DFT results

NiCu2Mn2O6 [R3] / PET-OMat-S+D3(BJ) (machine-learned potential) (remark: without LO-TO splitting) / ω_max(Γ) 496 cm-1
calcium indium fluoride (CaInF6) [Fm-3m, #225] / PET-MAD-S 1.6 (machine-learned potential) (remark: without LO-TO splitting) / ω_max(Γ) 540 cm-1
CrMn2SiS6 [R3, #146] / SevenNet-0 (machine-learned potential) (remark: without LO-TO splitting) / ω_max(Γ) 435 cm-1
Ru3Pt2Ag intermetallic [Cm, #8] / PET-OMAD-S (machine-learned potential) (remark: without LO-TO splitting) / ω_max(Γ) 233 cm-1
iron indium nitride (Fe7InN2) [Fm-3m, #225] / GGA-PBEsol (remark: without LO-TO splitting) / ω_max(Γ) 665 cm-1
rubidium tantalum bromide (Rb2TaBr6) [Fm-3m, #225] / PET-MAD-S 1.6 (machine-learned potential) (remark: without LO-TO splitting) / ω_max(Γ) 209 cm-1
Li8Cu intermetallic [I4/mmm, #139] / AM05 (remark: without LO-TO splitting) / ω_max(Γ) 392 cm-1
NbRh6Ga intermetallic [P4/mmm, #123] / PET-OMat-S (machine-learned potential) (remark: without LO-TO splitting) / ω_max(Γ) 220 cm-1
ordered InP0.875As0.125 [Fmm2, #42] / MACE-MPA-0+D3(BJ) (machine-learned potential) (remark: without LO-TO splitting) / ω_max(Γ) 330 cm-1
Ga6PAs2Sb3 [P1, #1] / PET-MAD-S 1.6 (machine-learned potential) (remark: without LO-TO splitting) / ω_max(Γ) 326 cm-1
cesium silver gold sulfide (Cs2AgAuS2) [P-6m2, #187] / GGA-PBEsol (remark: without LO-TO splitting) / ω_max(Γ) 212 cm-1
iron indium antimonide (Fe6InSb) [P4/mmm, #123] / PET-OMat-S (machine-learned potential) (remark: without LO-TO splitting) / ω_max(Γ) 254 cm-1